Computed values

## near-interfacial O_i defect in the SiO₂-on-4H-SiC(11-20) structure, d = 1.0 Å from interface 2 into a-SiO₂, bonding: 2 Si (q = +2), 2 Si (q = -2)
DFT-HSE06 results
remark: one site in one model; includes a wider rearrangement of the stack; the defect moves or rebonds away from this site; its depth differs with its charge; this method missed its lab check; includes rebonding
vertical level above valence band of 4H-SiC (charge 0 to +1): -0.01 eV
relaxation energy after the vertical transition (charge 0 to +1): 2.11 eV
mass-weighted displacement ΔQ between the charge states (+1/0): 13.1 amu^½ Å